formula  space group  system  method  remark  surface energy [J/m²]  measured
hexagonal CuCaP(11-20) surface  P6$_3$/mmc  t$_{film}$ = 8.0 Å  GGA-PBEsol  -  1.2  -
CdInAlO4  R3m  (11-20) surface, 8.3 Å film  PBE+D3  doubtful: it includes the strain energy of another functional's geometry  1.0  -
beta-gallium oxide(0 0 1) surface  C2/m  t$_{film}$ = 22.3 Å  rev-vdW-DF2  doubtful: it includes the strain energy of another functional's geometry  1.5  -
orthorhombic Fe$_2$MoB$_4$(0 0 1) surface  Immm  t$_{film}$ = 6.3 Å  CHGNet 0.3.0 (machine-learned potential)  -  1.1  -
orthorhombic hafnium germanate(0 1 0) surface  Cmmm  t$_{film}$ = 6.7 Å  PET-OMAD-S (machine-learned potential)  -  1.0  -
tetragonal AgCuRu(1 0 0) surface  I4mm  t$_{film}$ = 5.2 Å  GGA-PBEsol  -  1.6  -
β-silicon nitride(0001) surface  P6$_3$/m  t$_{film}$ = 7.3 Å  GGA-PBEsol  -  2.9  Si3N4 (phase not stated): mean surface energy 1.8 J/m² (powder, clean, not oxidised)
C49 titanium disilicide(0 0 1) surface  Cmcm  t$_{film}$ = 3.5 Å  r²SCAN  doubtful: it includes the strain energy of another functional's geometry  1.8  -
anti-PbCl2-type cesium selenide(0 0 1) surface  -  t$_{film}$ = 16.0 Å  DFT-LDA  doubtful: it includes the strain energy of another functional's geometry  0.3  -
trigonal tin dioxide(0001) surface  P3$_2$21  t$_{film}$ = 6.3 Å  MS2  doubtful: it includes the strain energy of another functional's geometry  0.8  -
tetragonal ordered Hf$_{0.5}$Ti$_{0.5}$N(1 1 0) surface  P4/mmm  t$_{film}$ = 6.5 Å  GGA-PBE  doubtful: it includes the strain energy of another functional's geometry  1.4  -
hexagonal GaInO$_3$(10-10) surface  -  t$_{film}$ = 5.8 Å  PBE+D3(BJ)  doubtful: it includes the strain energy of another functional's geometry  1.1  -